[r2SCAN+rVV10//rev-vdW-DF2] deposition of solid W from gaseous W(C6H6)2 and O2 by W(C6H6)2 + 6 O2 → W + 12 CO + 6 H2, with all other species gaseous (remark: this method missed its lab check, putting depositions too far uphill): reaction energy (electronic) = -10.08 eV, free energy change of the reaction at 200 °C, 1 bar of each gas = -19.58 eV, free energy change of the reaction at 300 °C, 1 bar of each gas = -21.24 eV, free energy change of the reaction at 400 °C, 1 bar of each gas = -22.90 eV
[r2SCAN+rVV10//rev-vdW-DF2] reaction Cu(dmap)2(g) + 2 Al(CH3)3(g) → Cu(s) + 2 Al(dmap)(CH3)2(g) + 2 CH3(g), dmap: 1-dimethylamino-2-propoxide (remark: this method missed its lab check, putting depositions too far uphill): reaction energy (electronic) = -1.63 eV, free energy change of the reaction at 200 °C, 1 bar of each gas = -2.16 eV, free energy change of the reaction at 300 °C, 1 bar of each gas = -2.25 eV, free energy change of the reaction at 400 °C, 1 bar of each gas = -2.34 eV
[optB88-vdW//rev-vdW-DF2] reaction CoH(PF3)4(g) + 2 SiH2Cl2(g) → CoSi2(s) + 4 PF3(g) + 1/2 H2(g) + 4 HCl(g) (remark: this method missed its lab check, putting depositions too far uphill): reaction energy (electronic) = 3.86 eV, free energy change of the reaction at 200 °C, 1 bar of each gas = -0.20 eV, free energy change of the reaction at 300 °C, 1 bar of each gas = -0.97 eV, free energy change of the reaction at 400 °C, 1 bar of each gas = -1.74 eV
[RPBE//rev-vdW-DF2] reaction 1/2 [RuCl2(CO)3]2(g) + Zn(C2H5)2(g) → Ru(s) + ZnCl2(g) + C2H4(g) + C2H6(g) + 3 CO(g) (remark: this method missed its lab check, putting depositions too far uphill): reaction energy (electronic) = 1.06 eV, free energy change of the reaction at 200 °C, 1 bar of each gas = -2.21 eV, free energy change of the reaction at 300 °C, 1 bar of each gas = -2.84 eV, free energy change of the reaction at 400 °C, 1 bar of each gas = -3.45 eV
[optB88-vdW//rev-vdW-DF2] reaction Ir(C2H4)2Cp(g) + 5/2 CH3OH(g) → Ir(s) + 9/2 C2H4(g) + 5/2 HCHO(g) (remark: this method missed its lab check, putting depositions too far uphill): reaction energy (electronic) = 2.45 eV, free energy change of the reaction at 200 °C, 1 bar of each gas = -0.66 eV, free energy change of the reaction at 300 °C, 1 bar of each gas = -1.21 eV, free energy change of the reaction at 400 °C, 1 bar of each gas = -1.76 eV
[r2SCAN+rVV10//rev-vdW-DF2] reaction 2 NiCp2(g) + 3 Al(CH3)3(g) + 13/2 H2(g) → Ni2Al3(s) + 4 CpH(g) + 9 CH4(g) (remark: this method missed its lab check, putting depositions too far uphill): reaction energy (electronic) = -10.76 eV, free energy change of the reaction at 200 °C, 1 bar of each gas = -9.89 eV, free energy change of the reaction at 300 °C, 1 bar of each gas = -9.93 eV, free energy change of the reaction at 400 °C, 1 bar of each gas = -9.92 eV
[r2SCAN+rVV10//rev-vdW-DF2] reaction HfCpCl3(g) + SiH4(g) → HfSi(s) + CpH(g) + 3 HCl(g) (remark: this method missed its lab check, putting depositions too far uphill): reaction energy (electronic) = 4.02 eV, free energy change of the reaction at 200 °C, 1 bar of each gas = 2.82 eV, free energy change of the reaction at 300 °C, 1 bar of each gas = 2.57 eV, free energy change of the reaction at 400 °C, 1 bar of each gas = 2.33 eV
[rev-vdW-DF2] the reaction Pt(CH3)2(CO)2(g) + 1/2 CH3OH(g) → Pt(s) + 5/2 CO(g) + 2 CH4(g) (remark: this method missed its lab check, putting depositions too far uphill): reaction energy (electronic) = 0.01 eV, free energy change of the reaction at 200 °C, 1 bar of each gas = -1.95 eV, free energy change of the reaction at 300 °C, 1 bar of each gas = -2.32 eV, free energy change of the reaction at 400 °C, 1 bar of each gas = -2.67 eV
[r2SCAN+rVV10//rev-vdW-DF2] reaction CoCp2(g) + CH3CH(CH3)OH(g) → Co(s) + 2 CpH(g) + CH3C(CH3)O(g) (remark: this method missed its lab check, putting depositions too far uphill): reaction energy (electronic) = 0.58 eV, free energy change of the reaction at 200 °C, 1 bar of each gas = -0.34 eV, free energy change of the reaction at 300 °C, 1 bar of each gas = -0.52 eV, free energy change of the reaction at 400 °C, 1 bar of each gas = -0.68 eV
[optB88-vdW//rev-vdW-DF2] reaction Ni(tmeda)Cl2(g) + 2 Zn(C2H5)2(g) → Ni(s) + 2 Zn(C2H5)Cl(g) + 3/2 C2H4(g) + 1/2 C2H6(g) + 2 C2H2(g) + 2 HCN(g) + 11/2 H2(g), tmeda: tetramethylethylenediamine (remark: this method missed its lab check, putting depositions too far uphill): reaction energy (electronic) = 8.98 eV, free energy change of the reaction at 200 °C, 1 bar of each gas = -0.07 eV, free energy change of the reaction at 300 °C, 1 bar of each gas = -1.60 eV, free energy change of the reaction at 400 °C, 1 bar of each gas = -3.15 eV
[r2SCAN+rVV10//rev-vdW-DF2] reaction Ti(CH3)Cl3(g) + 33/8 SiH2I2(g) → TiSi2(s) + 1/4 SiI3CH3(g) + 15/8 SiI4(g) + 9/4 H2(g) + 3/4 CH4(g) + 3 HCl(g) (remark: this method missed its lab check, putting depositions too far uphill): reaction energy (electronic) = 1.24 eV, free energy change of the reaction at 200 °C, 1 bar of each gas = 0.08 eV, free energy change of the reaction at 300 °C, 1 bar of each gas = -0.16 eV, free energy change of the reaction at 400 °C, 1 bar of each gas = -0.40 eV
[optB88-vdW//rev-vdW-DF2] reaction ZrI4(g) + 7/4 [AlI3]2(g) + 13/2 H2(g) → ZrAl3(s) + 1/2 AlI3(g) + 13 HI(g) (remark: this method missed its lab check, putting depositions too far uphill): reaction energy (electronic) = 14.03 eV, free energy change of the reaction at 200 °C, 1 bar of each gas = 10.61 eV, free energy change of the reaction at 300 °C, 1 bar of each gas = 9.98 eV, free energy change of the reaction at 400 °C, 1 bar of each gas = 9.38 eV
[r2SCAN+rVV10//rev-vdW-DF2] the reaction Al(C2H5)3(g) + NiCp(NO)(g) → NiAl(s) + 5 C2H4(g) + CO(g) + 1/2 N2(g) (remark: this method missed its lab check, putting depositions too far uphill): reaction energy (electronic) = 0.54 eV, free energy change of the reaction at 200 °C, 1 bar of each gas = -2.93 eV, free energy change of the reaction at 300 °C, 1 bar of each gas = -3.58 eV, free energy change of the reaction at 400 °C, 1 bar of each gas = -4.23 eV
[optB88-vdW//rev-vdW-DF2] reaction MoCp2Cl2(g) + 2 chd(g) → Mo(s) + 2 C6H6(g) + 2 CpH(g) + 2 HCl(g), chd: 1,3-cyclohexadiene (remark: this method missed its lab check, putting depositions too far uphill): reaction energy (electronic) = 0.88 eV, free energy change of the reaction at 200 °C, 1 bar of each gas = -1.57 eV, free energy change of the reaction at 300 °C, 1 bar of each gas = -2.01 eV, free energy change of the reaction at 400 °C, 1 bar of each gas = -2.45 eV
[r2SCAN+rVV10//rev-vdW-DF2] the reaction Ti(N(CH3)2)4(g) + 6 Al(CH3)2Cl(g) + 5/2 H2(g) → Al3Ti(s) + 3 Al(CH3)Cl2(g) + 4 CH3NCH2(g) + 9 CH4(g) (remark: this method missed its lab check, putting depositions too far uphill): reaction energy (electronic) = -0.47 eV, free energy change of the reaction at 200 °C, 1 bar of each gas = -3.60 eV, free energy change of the reaction at 300 °C, 1 bar of each gas = -4.27 eV, free energy change of the reaction at 400 °C, 1 bar of each gas = -4.91 eV
[rev-vdW-DF2] 5 TiI4 + 23 SiCl4 + 16 H2 → Ti5Si3 + 20 SiCl3I + 32 HCl (Ti5Si3 solid, all other species gaseous) (remark: this method missed its lab check, putting depositions too far uphill): reaction energy (electronic) = 28.23 eV, free energy change of the reaction at 200 °C, 1 bar of each gas = 21.03 eV, free energy change of the reaction at 300 °C, 1 bar of each gas = 19.52 eV, free energy change of the reaction at 400 °C, 1 bar of each gas = 18.02 eV
[rev-vdW-DF2] the reaction 3/2 Ti(N(CH3)2)2Cl2(g) + 5 Al(C2H5)3(g) → TiAl(s) + 3 Al(N(CH3)2)(C2H5)2(g) + Al(C2H5)2Cl(g) + 1/2 TiCl4(g) + 7/2 C2H4(g) + 7/2 C2H6(g) (remark: this method missed its lab check, putting depositions too far uphill): reaction energy (electronic) = 0.55 eV, free energy change of the reaction at 200 °C, 1 bar of each gas = -2.34 eV, free energy change of the reaction at 300 °C, 1 bar of each gas = -2.91 eV, free energy change of the reaction at 400 °C, 1 bar of each gas = -3.46 eV
[r2SCAN+rVV10//rev-vdW-DF2] reaction Rh(MeCp)(chd)(g) + 12 O2(g) → Rh(s) + 12 CO2(g) + 15/2 H2(g), chd: 1,3-cyclohexadiene (remark: this method missed its lab check, putting depositions too far uphill): reaction energy (electronic) = -46.40 eV, free energy change of the reaction at 200 °C, 1 bar of each gas = -50.88 eV, free energy change of the reaction at 300 °C, 1 bar of each gas = -51.60 eV, free energy change of the reaction at 400 °C, 1 bar of each gas = -52.35 eV
[rev-vdW-DF2] the reaction MoOCl4(g) + 3 SiH3N(CH3)2(g) → MoSi2(s) + SiCl4(g) + 3 CH3NCH2(g) + 5 H2(g) + H2O(g) (remark: this method missed its lab check, putting depositions too far uphill): reaction energy (electronic) = 0.28 eV, free energy change of the reaction at 200 °C, 1 bar of each gas = -3.62 eV, free energy change of the reaction at 300 °C, 1 bar of each gas = -4.33 eV, free energy change of the reaction at 400 °C, 1 bar of each gas = -5.04 eV
[rev-vdW-DF2] the reaction 2 Ru(Me-amd)2(CO)2(g) + Si3H8(g) → Ru2Si3(s) + 4 CH3NCCH2(g) + 4 HCN(g) + 4 CO(g) + 10 H2(g), Me-amd: N,N'-dimethylacetamidinate (remark: this method missed its lab check, putting depositions too far uphill): reaction energy (electronic) = 14.22 eV, free energy change of the reaction at 200 °C, 1 bar of each gas = -0.55 eV, free energy change of the reaction at 300 °C, 1 bar of each gas = -3.13 eV, free energy change of the reaction at 400 °C, 1 bar of each gas = -5.73 eV
[r2SCAN+rVV10//rev-vdW-DF2] reaction Cu(hfac)(cod)(g) + 3 Al(C2H5)3(g) → CuAl2(s) + Al(C2H5)2(hfac)(g) + cod(g) + 7 C2H4(g) + 7/2 H2(g), cod: 1,5-cyclooctadiene, hfac: hexafluoroacetylacetonate (remark: this method missed its lab check, putting depositions too far uphill): reaction energy (electronic) = 4.40 eV, free energy change of the reaction at 200 °C, 1 bar of each gas = -1.74 eV, free energy change of the reaction at 300 °C, 1 bar of each gas = -2.82 eV, free energy change of the reaction at 400 °C, 1 bar of each gas = -3.89 eV
[rev-vdW-DF2] reaction Ni(CH2CHCH2)Cp(g) + 2 SiH3CH3(g) → NiSi2(s) + CpH(g) + 3/2 C2H2(g) + 7/2 H2(g) + 2 CH3(g) (remark: this method missed its lab check, putting depositions too far uphill): reaction energy (electronic) = 5.94 eV, free energy change of the reaction at 200 °C, 1 bar of each gas = 2.26 eV, free energy change of the reaction at 300 °C, 1 bar of each gas = 1.61 eV, free energy change of the reaction at 400 °C, 1 bar of each gas = 0.95 eV
[RPBE//rev-vdW-DF2] reaction 0.3617 W(s) + H2O(g) → 0.02128 W17O47(s) + H2(g) (remark: not checked against measurements): reaction energy (electronic) = -0.35 eV, free energy change of the reaction at 200 °C, 1 bar of each gas = -0.33 eV, free energy change of the reaction at 300 °C, 1 bar of each gas = -0.29 eV, free energy change of the reaction at 400 °C, 1 bar of each gas = -0.26 eV
[RPBE//rev-vdW-DF2] the reaction 2 Co(iPr-amd)2(g) + SiCl4(g) → Co2Si(s) + 4 CH3CH(CH3)NC(CH3)NC(CH3)CH3(g) + 4 HCl(g), iPr-amd: N,N'-diisopropylacetamidinate (remark: this method missed its lab check, putting depositions too far uphill): reaction energy (electronic) = 1.92 eV, free energy change of the reaction at 200 °C, 1 bar of each gas = -2.84 eV, free energy change of the reaction at 300 °C, 1 bar of each gas = -3.70 eV, free energy change of the reaction at 400 °C, 1 bar of each gas = -4.56 eV